| Compound | Space group | Theory | Result |
|---|---|---|---|
| monoclinic Li4SbS2Br3 | P21/m, #11 | r²SCAN+D4 | average volume per atom 20.7 A^3/atom |
| orthorhombic Ag2SiTe3 | Imm2, #44 | DFT-r2SCAN | formation energy -0.08 eV/atom |